Computed values

In experiments on bulk Cu2FeSnS4 (I-42m), the band gap is 1.3 eV. We ran DFT-HSE06 on the (100) surface of Cu2FeSnS4 (I-42m) (5.4 Å film) (remark: not the ground state) and found that its calculated bandgap is 0.00 eV. We ran DFT (LDA) on a (001)-oriented film of rhenium ditelluride (around 13 Å in thickness) and found that its vacuum work function is 4.80 eV.